First-principles data

[HSE06] LaLuO2F2 (space group P2/c, No. 13): computed band gap = 6.35 eV
[r²SCAN] Cs2HgSn (space group P-62m, No. 189): net moment = 0.00 μB per atom